DFT results

Ag substituting for Al at the Σ3 (112)[1-10] symmetric tilt grain boundary in CsCl-type NiAl (1.24 solute atoms per nm²) was studied in LAK + Landauer transport (remark: the same calculation in r2SCAN missed its lab check on pure metals' clean boundaries; may not be converged), where its impurity-induced excess boundary resistance (resistance × area) equals 0.027 fΩ m², its AR equals 0.333 fΩ m², its mean electron reflection probability equals 25.8 % and its Landauer conductance per unit area equals 0.7757 ×10¹⁵ S/m².